[ωB97X-D3(BJ)] gaseous InF3(SMe2)⁻, doublet, anion of: (dimethyl sulfide)trifluoroindium: Hirshfeld charge on the In atom = 0.32 e, least positive Hirshfeld charge on one F atom = -0.45 e, most positive Hirshfeld charge on one F atom = -0.43 e, Hirshfeld charge on the dimethyl sulfide ligand = 0.01 e, Hirshfeld spin population on the In atom = 0.74, lowest Hirshfeld spin population on one F atom = 0.07
[r²SCAN] CdTe (F-43m), in tension along [111], other stresses relaxed: lowest phonon frequency (over a small supercell's wavevectors without the translations, negative if imaginary, at 15% tensile strain) = 0.73 THz
[HSE06 on r²SCAN geometries] glassy InGaZnO4, O vacancy (charge +1; the missing O was bonded to 2 In, 1 Ga and 1 Zn; nearest metals Zn at 2.2 Å, In at 2.3 Å, In at 2.3 Å, Ga at 2.5 Å and Zn at 3.3 Å) (remark: not checked against measurements; a learned potential made the glass; the structure isn't a minimum in HSE06; it may ionize in a larger cell; this form is never the stable one in HSE06): standard deviation of the whole ESR pattern from In, Ga and H hyperfine splittings = 525.4 mT, standard deviation of the whole ESR pattern from In, Ga and H hyperfine splittings (without the nucleus that adds most) = 16.0 mT, participation ratio of the spin (as a share of a cell of about 170 atoms) = 0.032
[ωB97X-D3(BJ)] gaseous Rh(SiH3)(CO)4⁻, doublet, anion of: tetracarbonyl(silyl)rhodium: Hirshfeld charge on the Rh atom = 0.11 e, Hirshfeld charge on the silyl ligand = -0.29 e, least positive Hirshfeld charge on one carbonyl ligand = -0.30 e, most positive Hirshfeld charge on one carbonyl ligand = -0.18 e, Hirshfeld spin population on the Rh atom = 0.21, Hirshfeld spin population on the silyl ligand = 0.10
[scalar-relativistic PBE0] an isolated pair of neutral Li and Bi atoms, lowest electronic state found, classical scattering by the repulsive part of the potential, by centre-of-mass energy (remark: not checked against measurements): momentum-transfer cross section (at 100 eV) = 2.49 Å², momentum-transfer cross section (at 300 eV) = 1.34 Å², momentum-transfer cross section (at 1000 eV) = 0.584 Å², momentum-transfer cross section (at 3000 eV) = 0.244 Å²
[RPBE at r²SCAN's lattice] HZO (HfZrO4) (Pc, No. 7), Vac_O-H_i associate, polar orthorhombic phase, Hf and Zr in alternate (001) planes, charge -3, at a 3-fold site of O, C1 symmetry, local vibrational mode: the 2nd highest of 3: harmonic wavenumber (96-site cell, one k-point) = 1173 cm-1
[harmonic transition-state theory on r²SCAN+rVV10//rev-vdW-DF2] dissociation of adsorbed HCO into adsorbed CH and O on the Al/Co-terminated CoAl(110) surface (remark: the same calculation in rev-vdW-DF2 missed its lab check on barriers; the slab's lower magnetic state isn't used): log10 of the forward rate constant in s⁻¹ (200 °C) = 7.8, log10 of the forward rate constant in s⁻¹ (300 °C) = 8.8, log10 of the forward rate constant in s⁻¹ (400 °C) = 9.4, log10 of the backward rate constant in s⁻¹ (300 °C, per site at unit coverages) = 1.2
[RPBE on r²SCAN+rVV10 geometries] Mo adatom on free-standing graphene with a H-passivated six-atom pore (one ring missing), one H on each of the 6 rim atoms (remark: the same calculation in r2SCAN+rVV10 missed its lab check; a lower state that displaces an atom of the sheet isn't counted): binding energy (at its deepest site, against the free atom, positive if bound) = 0.23 eV, energy relative to an adatom on the pristine sheet (at its deepest site) = -0.41 eV
[ωB97M-V//ωB97X-D3(BJ)] gaseous InMe(OMe), name: methoxo(methyl)indium (remark: not checked against measurements): vertical ionization energy = 7.56 eV, adiabatic ionization energy = 6.57 eV, vertical electron affinity = 1.36 eV, adiabatic electron affinity = 1.74 eV, anion vertical detachment energy = 2.04 eV
[RPBE//rev-vdW-DF2] surface reaction CH3NC(CH3)NCH2* → CH2NC(CH3)NCH2* + H* on the Ni-terminated δ-Ni2Si(100) surface (axes b < a < c) (remark: not checked against measurements): reaction energy (each species adsorbed separately) = 0.89 eV
[HSE06 ΔSCF on r²SCAN+rVV10 geometries] H-terminated Si0.5Ge0.5(100)-(2×1) (one H per dimer atom), C atom (in C4H9O; bonded to 2 H and 2 C; one of 2 alike) of reacted butanal (turned into C4H9O (with H from the slab, on Si)), coverage = 0.82/nm2 (remark: one random arrangement of the alloy; other products may be lower): core-level C 1s binding energy (from the vacuum level of the adsorbate-free surface, calibrated to one measured line) = 289.20 eV
[r²SCAN+rVV10 on rescaled r²SCAN geometries] ruthenium aluminide (RuAl) (Pm-3m, No. 221), F_i migration (remark: not checked against measurements): migration barrier for diffusion in three dimensions (without zero-point energy) = 0.11 eV, migration barrier for diffusion in three dimensions (with zero-point energy from r2SCAN) = 0.09 eV